DFT results

## ordered In₀.₅Ga₀.₅Te in R3m, No. 160
a calculation of effective masses (r2SCAN on HSE06+D3's structure, without spin-orbit coupling) results
smallest principal effective mass of holes: 0.08 m_0
hole effective mass in the heaviest direction: 0.78 m_0
splitting between the top two valence bands at the VBM: 1.09 eV
minimum interband spacing to the next-higher band over near-edge electron states: 0.33 eV
closest approach in energy of the top valence band to the next lower band around the VBM: 0.99 eV
mean m* of the heavier charge carrier (r²SCAN): 0.32 m_0

## wurtzite ZnSe in P63mc
a calculation of effective masses (r2SCAN on HSE06's structure, without spin-orbit coupling) results
smallest principal effective mass of holes: 0.89 m_0
hole effective mass in the heaviest direction: 1.33 m_0
splitting between the top two valence bands at the VBM: 0.00 eV
minimum interband spacing to the next-higher band over near-edge electron states: 0.87 eV
closest approach in energy of the top valence band to the next lower band around the VBM: 0.00 eV
mean m* of the heavier charge carrier (r²SCAN): 1.00 m_0
measured: ZnSe (zincblende, F-43m): hole mass 0.6 m_e (300 K)

## Pt₃CdO₆ in Cmmm, No. 65
a calculation of effective masses (r2SCAN on HSE06's structure, without spin-orbit coupling) results
smallest principal effective mass of holes: 0.28 m_0
splitting between the top two valence bands at the VBM: 1.40 eV
minimum interband spacing to the next-higher band over near-edge electron states: 0.10 eV
closest approach in energy of the top valence band to the next lower band around the VBM: 1.08 eV
mean m* of the heavier charge carrier (r²SCAN): 2.82 m_0

## α-HfNI
r2SCAN+D4 results
smallest principal effective mass of holes: 0.18 m_0
hole effective mass in the heaviest direction: 1.78 m_0
splitting between the top two valence bands at the VBM: 0.25 eV
average in-plane hole effective mass: 0.32 m_0

## SrAs2O6 in P-31m
a calculation of effective masses (r2SCAN on HSE06's structure, without spin-orbit coupling) results
smallest principal effective mass of holes: 6.52 m_0
hole effective mass in the heaviest direction: 6.53 m_0
splitting between the top two valence bands at the VBM: 0.19 eV
minimum interband spacing to the next-higher band over near-edge electron states: 1.74 eV
closest approach in energy of the top valence band to the next lower band around the VBM: 0.01 eV

## NaSi2N3 in Imm2
a calculation of effective masses (r2SCAN on HSE06's structure, without spin-orbit coupling) results
smallest principal effective mass of holes: 0.52 m_0
hole effective mass in the heaviest direction: 18.05 m_0
splitting between the top two valence bands at the VBM: 1.62 eV
minimum interband spacing to the next-higher band over near-edge electron states: 0.14 eV
closest approach in energy of the top valence band to the next lower band around the VBM: 1.32 eV

## CuAlAsI in Pmm2
a calculation of effective masses (r2SCAN on HSE06's structure, without spin-orbit coupling) results
smallest principal effective mass of holes: 0.22 m_0
hole effective mass in the heaviest direction: 11 m_0
splitting between the top two valence bands at the VBM: 0.20 eV
minimum interband spacing to the next-higher band over near-edge electron states: 1.89 eV
closest approach in energy of the top valence band to the next lower band around the VBM: 0.13 eV
mean m* of the heavier charge carrier (r²SCAN): 0.59 m_0

## ZnTeO₄ in P2/c, No. 13
a calculation of effective masses (r2SCAN on HSE06's structure, without spin-orbit coupling) results
smallest principal effective mass of holes: 1.78 m_0
hole effective mass in the heaviest direction: 3.81 m_0
splitting between the top two valence bands at the VBM: 0.53 eV
minimum interband spacing to the next-higher band over near-edge electron states: 3.11 eV
closest approach in energy of the top valence band to the next lower band around the VBM: 0.26 eV

## defect chalcopyrite Al₂CdS₄
a calculation of effective masses (r2SCAN on HSE06's structure, without spin-orbit coupling) results
smallest principal effective mass of holes: 2.83 m_0
hole effective mass in the heaviest direction: 3.03 m_0
splitting between the top two valence bands at the VBM: 0.34 eV
min[E_CB2(k) − E_CB1(k)] for k near the CBM (r2SCAN): 0.56 eV
closest approach in energy of the top valence band to the next lower band around the VBM: 0.05 eV
absolute CBM offset between spin channels: 0.00 eV

## NbBaO₂N in Pmc2₁, No. 26
a calculation of effective masses (r2SCAN on HSE06's structure, without spin-orbit coupling) results
smallest principal effective mass of holes: 0.64 m_0
splitting between the top two valence bands at the VBM: 1.05 eV
minimum interband spacing to the next-higher band over near-edge electron states: 0.19 eV
closest approach in energy of the top valence band to the next lower band around the VBM: 0.39 eV
mean m* of the heavier charge carrier (r²SCAN): 1.28 m_0

## PbZnB₂O₆ in R3̄, No. 148
a calculation of effective masses (r2SCAN on HSE06's structure, without spin-orbit coupling) results
smallest principal effective mass of holes: 1.34 m_0
hole effective mass in the heaviest direction: 2.85 m_0
splitting between the top two valence bands at the VBM: 0.66 eV
min[E_CB2(k) − E_CB1(k)] for k near the CBM (r2SCAN): 4.71 eV
closest approach in energy of the top valence band to the next lower band around the VBM: 0.36 eV

## CdCs₂O₂ in I4/mmm, No. 139
a calculation of effective masses (r2SCAN on HSE06's structure, without spin-orbit coupling) results
smallest principal effective mass of holes: 2.09 m_0
hole effective mass in the heaviest direction: 2.32 m_0
splitting between the top two valence bands at the VBM: 0.18 eV
minimum interband spacing to the next-higher band over near-edge electron states: 1.82 eV
closest approach in energy of the top valence band to the next lower band around the VBM: 0.00 eV

## ZrCu₂Na₂S₄ in C2/m, No. 12
a calculation of effective masses (r2SCAN on HSE06's structure, without spin-orbit coupling) results
smallest principal effective mass of holes: 0.35 m_0
hole effective mass in the heaviest direction: 14.05 m_0
splitting between the top two valence bands at the VBM: 0.49 eV
minimum interband spacing to the next-higher band over near-edge electron states: 1.45 eV
closest approach in energy of the top valence band to the next lower band around the VBM: 0.37 eV
absolute CBM offset between spin channels: 0.00 eV

## CdTl₂O₂ in P3̄m1, No. 164
a calculation of effective masses (r2SCAN on HSE06's structure, without spin-orbit coupling) results
smallest principal effective mass of holes: 0.70 m_0
hole effective mass in the heaviest direction: 0.75 m_0
splitting between the top two valence bands at the VBM: 1.09 eV
minimum interband spacing to the next-higher band over near-edge electron states: 3.03 eV
closest approach in energy of the top valence band to the next lower band around the VBM: 0.78 eV
mean m* of the heavier charge carrier (r²SCAN): 0.73 m_0

## Ga₂SrO₄ in I4̄, No. 82
a calculation of effective masses (r2SCAN on HSE06's structure, without spin-orbit coupling) results
smallest principal effective mass of holes: 1.45 m_0
hole effective mass in the heaviest direction: 4.75 m_0
splitting between the top two valence bands at the VBM: 0.34 eV
min[E_CB2(k) − E_CB1(k)] for k near the CBM (r2SCAN): 3.56 eV
closest approach in energy of the top valence band to the next lower band around the VBM: 0.23 eV

## SnP₂S₆ in R3, No. 146
a calculation of effective masses (r2SCAN on HSE06's structure, without spin-orbit coupling) results
smallest principal effective mass of holes: 0.97 m_0
splitting between the top two valence bands at the VBM: 0.09 eV
minimum interband spacing to the next-higher band over near-edge electron states: 2.24 eV
closest approach in energy of the top valence band to the next lower band around the VBM: 0.04 eV
mean m* of the heavier charge carrier (r²SCAN): 1.46 m_0